Computed values

With hybrid DFT (HSE06), we obtain for the (001) surface of LiBeN (P21/c) (9.4 Å film) a calculated E$_g$ of 2.65 eV.
With BEEF-vdW, we obtain for Ag$_2$BeS$_3$SnTe (No. 1) a volume of 24.3 A^3/atom.
With WC, we obtain for the (11$\bar{2}$0) surface plane of MgSc$_2$Pd$_4$Sn (R$\bar{3}$m, rhombohedral) (6.8 Å film) a D(E) averaged from about 0.2 eV below to about 0.2 eV above E$_F$ of 0.561 states/eV per atom.
With DFT-PBEsol, we obtain for a neutral aluminum-on-molybdenum antisite ($\mathrm{Al_{Mo}}$) (next to 9 Al and 3 Pt) in Mo$_2$PtAl$_9$ (R3, rhombohedral) (48-atom cell) (remark: doubtful: the average over energy may be far from the value at the Fermi level itself, and can even change the other way) a D(E) averaged from about 0.4 eV below to about 0.4 eV above E$_F$ of 0.334 states/eV per atom.
Calculations on a gold-on-ruthenium substitution ($\mathrm{Au_{Ru}}$) in RuN$_2$ (Pnnm, orthorhombic) (1 in 8) with DFT-PBEsol yield a D(E) averaged from about 0.4 eV below to about 0.4 eV above E$_F$ of 0.387 states/eV per atom.
Calculations on the (010) surface of YScInN3 (Pmmn) (9.4 Å film) with DFT (LDA) yield an EA of 3.14 eV.
With DFT (r2SCAN), we obtain for the (11$\bar{2}$0) surface plane of Ce$_2$N$_2$Se (P$\bar{3}$m1, trigonal) (5.8 Å film) an EA of 3.12 eV.
With DFT-PBEsol, we obtain for the (11$\bar{2}$0) surface plane of MnCu$_3$Al$_6$ (P3m1, trigonal) (4.1 Å film) a net spin moment of 0.36 μB/atom.
Calculations on the neutral indium vacancy ($\mathrm{V_{In}}$) (10-fold site) in Sr$_2$In$_3$ (Fdd2, orthorhombic) (30-atom cell, In-rich) with hybrid DFT (HSE06) (remark: doubtful: it includes the strain energy of another functional's geometry) yield a formation energy of 0.91 eV.
With DFT-PBEsol, we obtain for IrRhCoAl$_3$ (Pmm2, orthorhombic) a lattice parameter a of 2.946 Å, a b-axis lattice constant of 4.149 Å and a c-axis length of 12.43 Å.
Calculations on the neutral iridium vacancy ($\mathrm{V_{Ir}}$) (site 3 of 3) in Ir$_3$NiSi$_2$ (P$\bar{4}$m2, tetragonal) (24-atom cell) with AM05 yield a D(E) averaged from about 0.4 eV below to about 0.4 eV above E$_F$ of 0.634 states/eV per atom.
Calculations on the (100) surface of Ca2In3 (Fdd2) (8.1 Å film) with hybrid DFT (HSE06) (remark: doubtful: it includes the strain energy of another functional's geometry) yield a γ$_{surf}$ of 0.68 J/m2.
Calculations on ZrNb$_2$Mo$_2$ (Cmcm, orthorhombic) with DFT-PBEsol yield a Debye temperature (elastic) of 291.2 K.
Calculations on Sc$_2$Pd$_2$Ge (C2/c, monoclinic) with r2SCAN+D3(BJ)+SOC (remark: doubtful: it includes the strain energy of another functional's geometry) yield a heat of formation of -0.94 eV per atom.
With PET-OMat-S (machine-learned potential), we obtain for RuZn$_3$Cd$_3$ (C2/m, monoclinic) a K$_0$ of 88 GPa.
With SevenNet-0+D3(BJ) (machine-learned potential), we obtain for GaAl$_2$Se$_3$ (C2/m, monoclinic) a heat of formation of -0.63 eV per atom.